Relaxed structures from a DFT study of Nb on Si's site at the Si core of the 90° Shockley partial in SiC (F-43m)

They can include metastable forms and reference structures, such as a clean host or a free molecule. Learned potentials proposed many of the starting structures, and made any amorphous part.

The defect in the dipole's cell (C288NbSi287, net moment 1 μB), relaxed in r2SCAN:
576
Lattice="15.0888 -15.1411 0.0158 16.9147 15.1411 -0.0209 0 0 12.3218" pbc="T T T"
Si 17.457 -12.284 0.011
C 12.054 -10.415 0.012
Si 13.836 -9.778 0.01
C 8.442 -7.881 0.019
C 13.823 -7.883 0.008
Si 15.608 -7.254 0.006
Si 10.24 -7.239 0.008
C 15.645 -5.363 0.006
C 20.927 -5.381 0.006
Si 22.7 -4.787 0.022
Si 6.596 -4.705 0.015
Si 12.088 -4.711 0.004
Si 17.432 -4.734 0.003
C 22.754 -2.901 0.023
C 27.845 -2.917 0.007
C 6.52 -2.822 0.011
C 12.188 -2.816 0.003
C 17.539 -2.844 0
Si 2.878 -2.195 0.01
Si 14.03 -2.194 0.003
C 2.616 -0.307 0.027
C 14.281 -0.309 0.007
Si 0.81 0.321 0.002
Si 10.916 0.48 0
C 16.276 2.213 -0.003
C 27.268 2.157 0.005
Si 18.079 2.843 -0.007
Si 29.044 2.829 -0.006
C 18.153 4.734 0
C 23.549 4.682 0.029
C 12.867 4.765 0.001
Si 25.352 5.331 0.005
Si 14.629 5.378 0
Si 19.949 5.354 0.004
C 9.34 7.239 -0.003
C 14.636 7.256 0.004
C 19.965 7.252 0.002
Si 11.104 7.85 0.019
Si 16.4 7.888 -0.001
Si 21.754 7.885 0.007
C 11.081 9.714 0.046
C 16.364 9.775 -0.005
C 21.728 9.784 -0.003
Si 12.827 10.354 0.005
Si 18.128 10.41 -0.007
C 18.032 12.299 -0.015
Si 14.471 12.907 -0.018
Si 23.545 2.756 0.065
Si 24.523 -2.324 0.169
C 25.057 -0.5 0.605
C 26.59 -0.494 1.316
Nb 8.816 0.333 1.262
C 13.052 -12.936 1.546
Si 14.814 -12.296 1.55
C 14.738 -10.406 1.549
C 20.032 -10.368 1.532
Si 16.506 -9.771 1.548
C 11.13 -7.886 1.549
C 16.491 -7.884 1.545
C 21.776 -7.882 1.538
Si 12.929 -7.253 1.549
Si 18.262 -7.25 1.544
Si 23.547 -7.295 1.549
C 12.965 -5.35 1.548
C 18.292 -5.369 1.543
Si 20.067 -4.753 1.545
Si 9.357 -4.656 1.516
Si 14.771 -4.729 1.546
C 20.15 -2.869 1.538
C 14.877 -2.836 1.546
C 9.393 -2.702 1.468
Si 16.696 -2.204 1.538
Si 11.314 -2.147 1.523
C 22.173 -0.382 1.488
C 16.936 -0.318 1.523
Si 13.46 0.347 1.548
Si 18.761 0.311 1.496
Si 30.174 0.311 1.511
C 3.261 2.228 1.533
C 13.637 2.228 1.537
C 18.96 2.199 1.527
C 8.431 2.377 1.49
Si 20.795 2.804 1.532
Si 4.984 2.903 1.517
Si 10.196 2.922 1.517
Si 15.421 2.852 1.537
C 15.494 4.738 1.54
C 20.846 4.709 1.542
C 26.244 4.666 1.54
C 10.226 4.785 1.536
Si 6.698 5.402 1.51
Si 11.99 5.379 1.543
Si 17.274 5.369 1.539
C 17.29 7.26 1.54
Si 13.748 7.873 1.546
Si 19.07 7.891 1.54
C 13.714 9.75 1.548
C 19.041 9.787 1.536
Si 15.463 10.395 1.536
Si 20.821 10.429 1.536
C 15.372 12.281 1.523
Si 17.11 12.93 1.523
C 16.888 14.821 1.517
Si 11.131 -9.804 1.553
Si 7.544 -7.234 1.562
C 23.542 -5.446 1.558
C 7.546 -5.301 1.552
Si 25.292 -4.839 1.624
C 3.828 -2.814 1.557
Si 21.925 -2.272 1.552
Si 26.965 -2.33 1.554
Si 5.619 -2.151 1.571
C 5.339 -0.261 1.598
C 11.666 -0.275 1.572
Si 3.481 0.343 1.559
Si 26.269 2.727 1.552
Si 22.654 5.327 1.568
C 11.99 7.243 1.555
C 22.666 7.251 1.55
C 25.264 -2.996 1.714
C 24.384 2.107 1.656
Si 23.921 0.232 1.868
C 29.278 -0.336 3.01
Si 21.341 0.268 3.017
Si 27.402 0.264 2.963
Si 7.572 2.965 3.034
C 15.715 -12.927 3.088
Si 17.465 -12.286 3.091
C 12.05 -10.423 3.089
C 17.395 -10.402 3.087
Si 13.834 -9.783 3.087
Si 19.15 -9.761 3.082
C 8.442 -7.887 3.098
C 13.823 -7.887 3.086
C 19.132 -7.888 3.083
Si 15.608 -7.256 3.085
Si 20.895 -7.273 3.081
Si 10.235 -7.232 3.085
C 15.645 -5.366 3.083
C 20.904 -5.416 3.084
C 10.253 -5.301 3.076
Si 22.67 -4.846 3.091
Si 12.077 -4.701 3.086
Si 17.432 -4.735 3.082
Si 6.65 -4.646 3.102
C 22.677 -3.02 3.088
C 27.849 -2.903 3.101
C 12.154 -2.8 3.09
C 17.535 -2.847 3.077
C 6.645 -2.68 3.108
Si 2.869 -2.198 3.089
Si 14.017 -2.189 3.085
Si 19.326 -2.223 3.075
Si 8.596 -2.137 3.093
C 2.627 -0.307 3.084
C 14.276 -0.305 3.094
C 19.547 -0.335 3.053
Si 0.824 0.323 3.069
Si 16.096 0.325 3.075
C 11.016 2.245 3.075
C 16.282 2.213 3.073
C 21.659 2.156 3.095
C 27.243 2.163 3.064
C 5.825 2.347 3.072
Si 18.085 2.841 3.071
Si 29.032 2.818 3.06
Si 12.79 2.862 3.08
C 12.848 4.739 3.084
C 18.158 4.735 3.077
C 23.546 4.68 3.129
C 7.576 4.815 3.056
Si 25.352 5.326 3.087
Si 9.344 5.397 3.071
Si 14.619 5.365 3.081
Si 19.956 5.357 3.082
C 14.63 7.246 3.084
C 9.34 7.252 3.081
C 19.976 7.263 3.08
Si 11.108 7.847 3.1
Si 16.396 7.883 3.08
Si 21.77 7.902 3.086
C 11.091 9.699 3.128
C 16.36 9.771 3.076
C 21.76 9.825 3.078
Si 12.827 10.358 3.093
Si 18.124 10.407 3.074
C 18.027 12.296 3.064
Si 14.465 12.916 3.055
C 9.176 -0.372 3.188
Si 10.893 0.36 3.156
Si 6.039 0.499 3.194
Si 23.533 2.756 3.185
Si 24.357 -2.349 3.266
C 23.845 -0.514 3.73
Si 8.12 0.504 4.341
C 22.306 -0.502 4.403
C 26.734 -0.381 4.547
C 13.038 -12.939 4.621
Si 14.807 -12.301 4.626
C 14.734 -10.41 4.628
C 20.028 -10.363 4.632
Si 11.149 -9.783 4.629
Si 16.503 -9.774 4.626
C 11.14 -7.875 4.624
C 16.488 -7.887 4.625
C 21.776 -7.874 4.624
Si 18.258 -7.254 4.622
Si 23.547 -7.283 4.636
Si 7.542 -7.239 4.641
Si 12.935 -7.249 4.624
C 12.971 -5.352 4.62
C 18.287 -5.375 4.622
C 23.544 -5.428 4.644
C 7.547 -5.312 4.64
Si 20.06 -4.766 4.622
Si 9.366 -4.688 4.645
Si 14.774 -4.729 4.621
C 20.136 -2.892 4.619
C 3.807 -2.831 4.626
C 14.883 -2.839 4.618
Si 21.907 -2.329 4.61
Si 26.96 -2.273 4.631
Si 16.697 -2.203 4.616
Si 5.575 -2.149 4.635
C 16.935 -0.317 4.611
Si 3.426 0.336 4.639
Si 18.741 0.315 4.597
Si 30.152 0.309 4.569
C 3.253 2.229 4.621
C 13.642 2.223 4.621
C 18.948 2.205 4.614
C 8.432 2.326 4.569
Si 15.426 2.849 4.616
Si 20.775 2.819 4.619
Si 26.339 2.806 4.637
Si 4.978 2.908 4.622
Si 10.191 2.911 4.607
C 15.495 4.736 4.62
C 20.839 4.719 4.626
C 26.279 4.71 4.622
C 10.214 4.773 4.611
Si 22.646 5.338 4.649
Si 6.695 5.408 4.601
Si 11.983 5.373 4.626
Si 17.275 5.366 4.618
C 11.987 7.237 4.638
C 17.289 7.256 4.619
C 22.663 7.255 4.632
Si 13.747 7.868 4.626
Si 19.069 7.886 4.62
C 13.716 9.742 4.627
C 19.036 9.78 4.614
Si 15.462 10.396 4.615
Si 20.814 10.421 4.616
C 15.37 12.286 4.601
Si 17.11 12.931 4.601
C 16.888 14.824 4.581
Si 25.301 -4.827 4.683
C 25.278 -2.975 4.739
C 9.405 -2.784 4.665
Si 11.297 -2.159 4.66
C 5.181 -0.281 4.671
C 11.632 -0.275 4.718
Si 13.459 0.339 4.655
C 24.557 2.141 4.741
Si 24.989 0.258 4.953
C 7.795 -0.29 6.023
Si 21.515 0.259 6.046
Si 8.316 -2.15 6.119
C 19.636 -0.337 6.098
C 29.361 -0.34 6.125
Si 27.567 0.263 6.081
C 21.691 2.157 6.136
Si 7.583 2.94 6.115
C 7.575 4.795 6.134
Si 9.341 5.391 6.149
C 18.029 12.298 6.146
Si 14.471 12.907 6.143
C 15.706 -12.927 6.169
Si 17.455 -12.284 6.171
C 12.054 -10.417 6.171
C 17.392 -10.396 6.167
Si 13.836 -9.779 6.17
Si 19.145 -9.74 6.162
C 8.443 -7.886 6.18
C 13.823 -7.884 6.166
C 19.135 -7.867 6.163
Si 10.244 -7.251 6.171
Si 15.608 -7.254 6.165
Si 20.904 -7.25 6.163
C 15.645 -5.363 6.163
C 20.926 -5.378 6.167
C 10.278 -5.347 6.163
Si 22.7 -4.785 6.182
Si 6.598 -4.7 6.177
Si 12.093 -4.722 6.165
Si 17.432 -4.733 6.162
C 22.753 -2.9 6.183
C 27.845 -2.917 6.167
C 6.519 -2.809 6.175
C 12.202 -2.832 6.163
C 17.539 -2.844 6.157
Si 2.873 -2.196 6.173
Si 14.04 -2.199 6.162
Si 19.338 -2.22 6.15
C 2.616 -0.308 6.185
C 14.317 -0.316 6.164
Si 0.81 0.321 6.16
Si 16.106 0.323 6.151
Si 6.033 0.362 6.192
C 16.283 2.212 6.157
C 27.268 2.157 6.166
C 5.869 2.258 6.15
C 11.075 2.349 6.154
Si 18.083 2.844 6.154
Si 23.544 2.755 6.225
Si 29.043 2.828 6.154
Si 12.828 2.901 6.159
C 18.155 4.734 6.16
C 23.549 4.681 6.19
C 12.868 4.766 6.165
Si 25.352 5.328 6.167
Si 14.63 5.379 6.162
Si 19.951 5.354 6.165
C 9.339 7.245 6.158
C 14.636 7.256 6.166
C 19.966 7.253 6.163
Si 11.103 7.853 6.18
Si 16.4 7.888 6.16
Si 21.755 7.886 6.169
C 11.081 9.715 6.207
C 16.363 9.775 6.156
C 21.729 9.787 6.16
Si 12.827 10.355 6.166
Si 18.127 10.409 6.154
Si 24.523 -2.324 6.33
Si 10.927 0.502 6.294
C 25.057 -0.5 6.766
Si 8.821 0.508 7.332
C 26.591 -0.494 7.476
C 9.415 -2.741 7.62
C 22.172 -0.381 7.649
C 8.45 2.321 7.633
C 13.051 -12.936 7.707
Si 14.812 -12.296 7.71
C 14.737 -10.406 7.709
C 20.026 -10.361 7.69
Si 11.132 -9.809 7.715
Si 16.504 -9.77 7.708
C 11.133 -7.895 7.712
C 16.49 -7.883 7.706
C 21.773 -7.877 7.699
Si 12.932 -7.258 7.71
Si 23.545 -7.291 7.711
Si 7.545 -7.234 7.722
Si 18.26 -7.249 7.704
C 12.971 -5.359 7.709
C 18.291 -5.367 7.703
C 23.542 -5.443 7.719
C 7.551 -5.3 7.712
Si 20.066 -4.751 7.706
Si 9.371 -4.669 7.674
Si 14.775 -4.732 7.706
C 20.149 -2.867 7.699
C 3.82 -2.815 7.718
C 14.886 -2.84 7.705
Si 21.924 -2.272 7.713
Si 26.965 -2.329 7.715
Si 11.345 -2.156 7.684
Si 16.702 -2.204 7.698
Si 5.603 -2.144 7.733
C 11.772 -0.302 7.736
C 16.952 -0.318 7.683
Si 3.466 0.344 7.723
Si 13.516 0.328 7.712
Si 18.769 0.312 7.657
Si 30.173 0.311 7.671
C 3.253 2.23 7.693
C 13.653 2.22 7.698
C 18.965 2.2 7.687
Si 26.269 2.726 7.713
Si 20.797 2.805 7.693
Si 4.973 2.911 7.677
Si 10.202 2.95 7.685
Si 15.43 2.851 7.699
C 15.497 4.738 7.702
C 20.848 4.71 7.703
C 26.244 4.664 7.701
C 10.219 4.798 7.698
Si 22.655 5.328 7.729
Si 6.692 5.408 7.671
Si 11.989 5.382 7.704
Si 17.276 5.369 7.701
C 11.989 7.245 7.716
C 17.291 7.26 7.701
C 22.668 7.251 7.711
Si 13.747 7.873 7.707
Si 19.071 7.891 7.701
C 13.714 9.75 7.709
C 19.039 9.786 7.697
Si 15.462 10.395 7.697
Si 20.819 10.43 7.698
C 15.37 12.281 7.684
Si 17.108 12.93 7.684
C 16.887 14.822 7.676
Si 25.291 -4.838 7.785
C 5.304 -0.258 7.771
C 24.384 2.107 7.817
C 25.263 -2.995 7.875
Si 23.92 0.232 8.029
C 9.123 -0.281 9.039
Si 27.402 0.264 9.124
C 15.711 -12.926 9.25
C 17.392 -10.4 9.248
Si 13.834 -9.783 9.25
Si 19.146 -9.757 9.242
C 13.824 -7.888 9.249
C 19.13 -7.885 9.244
Si 15.608 -7.256 9.247
Si 20.894 -7.271 9.242
Si 10.239 -7.236 9.247
C 15.646 -5.365 9.246
C 20.903 -5.414 9.246
C 10.261 -5.311 9.234
Si 12.085 -4.71 9.245
Si 17.432 -4.734 9.244
C 22.676 -3.019 9.249
C 12.175 -2.814 9.248
C 17.536 -2.846 9.241
Si 14.033 -2.192 9.245
Si 19.327 -2.222 9.238
Si 8.609 -2.104 9.185
C 2.615 -0.307 9.247
C 19.549 -0.334 9.218
C 29.278 -0.336 9.171
Si 0.818 0.323 9.231
Si 10.891 0.346 9.231
Si 16.119 0.324 9.239
Si 21.342 0.269 9.18
C 11.019 2.238 9.214
C 16.292 2.213 9.235
C 27.243 2.162 9.226
C 5.812 2.364 9.224
Si 18.091 2.842 9.232
Si 29.032 2.818 9.222
Si 12.794 2.856 9.232
Si 7.571 2.954 9.176
C 12.847 4.736 9.242
C 18.161 4.736 9.238
C 7.576 4.808 9.203
Si 25.353 5.326 9.248
Si 9.34 5.403 9.232
Si 14.619 5.364 9.241
Si 19.958 5.359 9.243
C 14.629 7.245 9.245
C 9.337 7.255 9.242
C 19.978 7.265 9.241
Si 16.396 7.883 9.241
Si 21.772 7.905 9.247
C 16.359 9.77 9.237
C 21.763 9.829 9.238
Si 18.123 10.406 9.235
C 18.024 12.295 9.226
Si 14.465 12.916 9.216
Si 17.46 -12.284 9.252
C 12.051 -10.424 9.252
C 8.443 -7.887 9.259
Si 22.669 -4.845 9.253
Si 6.653 -4.637 9.256
C 27.848 -2.903 9.263
C 6.649 -2.666 9.254
Si 2.865 -2.198 9.251
C 14.323 -0.31 9.257
Si 6.005 0.513 9.348
C 21.659 2.157 9.257
Si 23.534 2.757 9.346
C 23.546 4.681 9.29
Si 11.107 7.848 9.262
C 11.091 9.7 9.289
Si 12.827 10.358 9.255
Si 24.357 -2.348 9.427
C 23.845 -0.514 9.892
Si 8.111 0.512 10.349
C 22.306 -0.502 10.565
C 26.734 -0.381 10.709
Si 30.152 0.308 10.732
C 8.431 2.322 10.705
Si 10.188 2.906 10.746
C 16.886 14.824 10.745
C 13.037 -12.939 10.784
Si 14.807 -12.301 10.789
C 14.734 -10.41 10.791
C 20.027 -10.359 10.791
Si 11.15 -9.782 10.793
Si 16.503 -9.774 10.789
C 11.14 -7.873 10.788
C 16.488 -7.887 10.788
C 21.777 -7.877 10.782
Si 18.258 -7.254 10.785
Si 23.547 -7.284 10.799
Si 7.544 -7.234 10.799
Si 12.935 -7.248 10.788
C 12.971 -5.351 10.786
C 18.287 -5.375 10.785
C 23.544 -5.429 10.805
C 7.55 -5.303 10.796
Si 20.061 -4.766 10.784
Si 25.301 -4.827 10.844
Si 9.369 -4.671 10.781
Si 14.775 -4.729 10.786
C 20.136 -2.892 10.781
C 3.811 -2.828 10.784
C 14.884 -2.838 10.786
C 9.417 -2.748 10.771
Si 21.907 -2.328 10.772
Si 26.96 -2.273 10.793
Si 11.311 -2.159 10.798
Si 16.699 -2.203 10.782
Si 5.583 -2.139 10.791
C 5.164 -0.274 10.824
C 11.649 -0.284 10.795
C 16.938 -0.317 10.783
Si 3.416 0.339 10.801
Si 13.467 0.337 10.784
Si 18.743 0.316 10.764
C 3.249 2.232 10.781
C 13.644 2.221 10.774
C 18.949 2.206 10.777
Si 15.427 2.848 10.774
Si 20.776 2.819 10.782
Si 26.339 2.806 10.799
Si 4.972 2.915 10.777
C 15.495 4.736 10.78
C 20.84 4.72 10.788
C 26.28 4.711 10.784
C 10.213 4.77 10.764
Si 22.648 5.34 10.81
Si 6.697 5.404 10.755
Si 11.982 5.371 10.783
Si 17.276 5.366 10.779
C 11.986 7.236 10.797
C 17.29 7.256 10.78
C 22.664 7.258 10.792
Si 13.747 7.867 10.787
Si 19.07 7.887 10.781
C 13.716 9.742 10.788
C 19.037 9.781 10.774
Si 15.462 10.396 10.776
Si 20.816 10.423 10.775
C 15.369 12.286 10.763
Si 17.11 12.931 10.763
C 25.278 -2.975 10.9
C 24.558 2.141 10.902
Si 24.989 0.258 11.114
C 7.791 -0.362 11.949
Si 8.311 -2.161 12.213
Si 21.514 0.259 12.209
Si 27.567 0.263 12.242
C 15.708 -12.927 12.331
C 17.394 -10.397 12.33
Si 19.148 -9.742 12.325
C 19.137 -7.869 12.325
Si 20.906 -7.254 12.324
C 10.268 -5.322 12.319
Si 19.337 -2.22 12.313
C 19.635 -0.338 12.263
C 29.36 -0.34 12.287
Si 16.088 0.325 12.315
Si 6.047 0.37 12.319
C 21.691 2.158 12.298
C 5.866 2.261 12.3
C 11.069 2.34 12.289
Si 7.582 2.933 12.264
Si 12.822 2.899 12.31
C 7.576 4.792 12.287
Si 9.345 5.383 12.309
